Calculated properties

r²SCAN + a Boltzmann size-effect model predicts that Cu2Lu (space group #74) (J ∥ [11-1] on (101), single crystal, Fuchs-Sondheimer-type diffuse surfaces with p = 0) (remark: not checked against measurements; its bulk resistivity comes from a calculation that missed its lab check) has a 295 K resistivity of a square nanowire, 5 nm × 5 nm cross-section of 52.5 uOhm cm, a 295 K resistivity of a square nanowire, 10 nm × 10 nm cross-section of 37.1 uOhm cm and a 295 K resistivity of a square nanowire, 20 nm × 20 nm cross-section of 29.3 uOhm cm.
r²SCAN + a Boltzmann size-effect model gives CaNiIn4 (space group Cmcm) ((101) top surface, current along [10-1], single crystal with fully diffuse surfaces) (remark: not checked against measurements; its bulk resistivity comes from a calculation that missed its lab check) a 295 K resistivity of a square nanowire, 5 nm × 5 nm cross-section of 44.0 uOhm cm, a 295 K resistivity of a square nanowire, 10 nm × 10 nm cross-section of 28.5 uOhm cm and a 295 K resistivity of a square nanowire, 20 nm × 20 nm cross-section of 20.7 uOhm cm.
r²SCAN + a Boltzmann size-effect model predicts that AuNi2Sn4 (space group #166) (J ∥ [-12-10] on (10-10), single crystal, Fuchs-Sondheimer-type diffuse surfaces with p = 0) (remark: not checked against measurements; its bulk resistivity comes from a calculation that missed its lab check) has a 295 K resistivity of a square nanowire, 5 nm × 5 nm cross-section of 29.6 uOhm cm, a 295 K resistivity of a square nanowire, 10 nm × 10 nm cross-section of 18.6 uOhm cm and a 295 K resistivity of a square nanowire, 20 nm × 20 nm cross-section of 13.1 uOhm cm.
PBEsol + a Boltzmann size-effect model predicts that hexagonal Laves phase Os2Y (J ∥ [11-20] on (0001), single crystal, Fuchs-Sondheimer-type diffuse surfaces with p = 0) (remark: not checked against measurements; its bulk resistivity comes from a calculation that missed its lab check; the phonons aren't converged; the lattice has imaginary phonons at 295 K in one or more functionals; the mean free path is too short for Boltzmann transport to be reliable) has a 295 K resistivity of a square nanowire, 5 nm × 5 nm cross-section of 109 uOhm cm, a 295 K resistivity of a square nanowire, 10 nm × 10 nm cross-section of 97.3 uOhm cm and a 295 K resistivity of a square nanowire, 20 nm × 20 nm cross-section of 91.7 uOhm cm.